Simulation summary

Formula, Space group, System, Functional, Result
Ba5Sn2, C2/c, -, r2SCAN, electron count per formula unit in the interstitial region 0.37
Ca2PaH8, Immm, -, r2SCAN, density of electronic states at ε_F 0.14 per eV per atom
CoSn3, P2_1/m, -, r2SCAN, mean atomic volume 22 Å³ per atom
Fe3Rh2, I4/mmm, -, r2SCAN, mean atomic volume 13 Å³ per atom
CuUCl6, C2/m, -, r²SCAN+rVV10, size of the spin moment per uranium atom with spin-orbit interaction included 1.08 Bohr magnetons; net μ_spin (SOC) 0.93 μB per formula unit
LaMgNiIn3, Pmma, -, r2SCAN, mean atomic volume 22 Å³ per atom
YMgAgAu, F-43m, 197Au Mössbauer spectrum, r2SCAN, ΔE_Q(Au) 0.00 mm/s
Ba(OH)Br, Pnma, -, r²SCAN shifted to the HSE06 gap, direct absorption onset at α = 1 μm⁻¹ 5.81 eV; theoretical absorption onset energy minus bandgap 0.07 eV; direct absorption onset at α = 10 μm⁻¹ 6.51 eV; direct absorption coefficient at 589 nm 0.00 per μm; limiting efficiency of a 0.5-micrometre-thick solar cell based on the direct absorption spectrum 0.0 %